PET-OMat-S (machine-learned potential) run on RuRhNi2 in I-4m2, (100) facet, film 3.6 angstroms in thickness finished: surface energy γ = 2.40 J/m^2
r2SCAN run on Pd2Te3 in R-3c, (10-11) surface, 5.8 Å film (remark: doubtful: it includes the strain energy of another functional's geometry) finished: surface energy γ = 0.42 J/m^2
HISS run on cristobalite-type germania in P41212, (101) facet, film 12.3 angstroms in thickness (remark: doubtful: it includes the strain energy of another functional's geometry) finished: surface energy γ = 0.96 J/m^2
TM run on ZrNbN in P4/nmm, (100) surface, 6.6 Å film (remark: doubtful: it includes the strain energy of another functional's geometry) finished: surface energy γ = 2.68 J/m^2
HSE06 run on Au2Ag7Ga2 in C2/m, (110) facet, film 4.6 angstroms in thickness (remark: doubtful: it includes the strain energy of another functional's geometry) finished: surface energy γ = 0.76 J/m^2
PBEsol run on NbVMo3 in Cmcm, (001) surface, 8.8 Å film finished: surface energy γ = 2.90 J/m^2
MACE-MPA-0 (machine-learned potential) run on SrCaAuAg in F-43m, (110) facet, film 10.5 angstroms in thickness finished: surface energy γ = 0.42 J/m^2
HSE06 run on AgGaS2 in Pna21, (010) surface, 11.9 Å film finished: surface energy γ = 0.36 J/m^2
optB86b-vdW run on C54 RuAl2, (001) facet, film 6.6 angstroms in thickness (remark: doubtful: it includes the strain energy of another functional's geometry) finished: surface energy γ = 2.15 J/m^2
mBEEF run on Sc5ZrAu4 in P4/mmm, (101) facet, film 9.8 angstroms in thickness (remark: doubtful: it includes the strain energy of another functional's geometry) finished: surface energy γ = 1.55 J/m^2
rev-vdW-DF2 run on ScZrRuGa in P4mm, (110) facet, film 11.5 angstroms in thickness (remark: doubtful: it includes the strain energy of another functional's geometry) finished: surface energy γ = 1.85 J/m^2
PBEsol run on PdNiCu2 in R-3m, (11-20) facet, film 6.5 angstroms in thickness finished: surface energy γ = 2.02 J/m^2
BEEF-vdW run on LaCo2Ga5 in Immm, (100) surface, 4.0 Å film (remark: doubtful: it includes the strain energy of another functional's geometry) finished: surface energy γ = 1.17 J/m^2
PBEsol run on rutile vanadium dioxide, (101) facet, film 9.5 angstroms in thickness finished: surface energy γ = 1.01 J/m^2
optB88-vdW run on Ag5Al2 in R-3m, (0001) surface, 15.8 Å film (remark: doubtful: it includes the strain energy of another functional's geometry) finished: surface energy γ = 0.95 J/m^2
HSE06 run on HfZn2Ga2 in Cmcm, (110) surface, 7.6 Å film (remark: doubtful: it includes the strain energy of another functional's geometry) finished: surface energy γ = 1.50 J/m^2
r2SCAN run on InGa3PAs3 in P1, (010) facet, film 4.0 angstroms in thickness finished: surface energy γ = 0.53 J/m^2
HISS+SOC run on BiIn3S6 in P21/m, (010) facet, film 7.7 angstroms in thickness (remark: doubtful: it includes the strain energy of another functional's geometry) finished: surface energy γ = 0.35 J/m^2
r2SCAN+rVV10 run on Mn5Ga6 in Immm, (001) facet, film 11.8 angstroms in thickness (remark: doubtful: it includes the strain energy of another functional's geometry) finished: surface energy γ = 1.35 J/m^2
PBEsol run on ordered PbSe0.5Te0.5 in P2/m, (110) facet, film 11.5 angstroms in thickness finished: surface energy γ = 0.43 J/m^2
r2SCAN run on Cu2SbTe3 in Cc, (010) facet, film 22.0 angstroms in thickness finished: surface energy γ = 0.11 J/m^2
PBEsol run on Ti2AlO5 in Cmcm, (001) facet, film 19.3 angstroms in thickness finished: surface energy γ = 1.56 J/m^2
r2SCAN+rVV10 run on ZrNi2Si in P63/mmc, (10-10) facet, film 10.2 angstroms in thickness finished: surface energy γ = 3.01 J/m^2
HSE12s run on YHfSb in P4/nmm, (100) facet, film 8.5 angstroms in thickness (remark: doubtful: it includes the strain energy of another functional's geometry) finished: surface energy γ = 1.43 J/m^2
r2SCAN+SOC run on Ti5ZnSb2 in I4/mcm, (101) facet, film 9.2 angstroms in thickness (remark: doubtful: it includes the strain energy of another functional's geometry) finished: surface energy γ = 1.62 J/m^2
r2SCAN run on CsNa2Bi in P-3m1, (10-10) facet, film 9.7 angstroms in thickness finished: surface energy γ = 0.30 J/m^2
SG4 run on Ta5Pt in C2/m, (100) facet, film 4.8 angstroms in thickness (remark: doubtful: it includes the strain energy of another functional's geometry) finished: surface energy γ = 3.53 J/m^2
r2SCAN run on YSc3Ni4 in R-3m, (10-10) facet, film 6.4 angstroms in thickness finished: surface energy γ = 1.61 J/m^2
HSE06 run on GdB2 in P6/mmm, (11-20) surface, 6.5 Å film (remark: doubtful: it includes the strain energy of another functional's geometry) finished: surface energy γ = 1.81 J/m^2
PBEsol run on Sr4Ca3Au2 in C2/m, (010) facet, film 8.3 angstroms in thickness finished: surface energy γ = 0.49 J/m^2
PBEsol run on TiMn2O6 in P-31m, (10-10) facet, film 8.3 angstroms in thickness (remark: not the ground state) finished: surface energy γ = 1.85 J/m^2
HSE06 run on La6In2Sb in P-62m, (10-10) surface, 7.5 Å film (remark: doubtful: it includes the strain energy of another functional's geometry) finished: surface energy γ = 0.93 J/m^2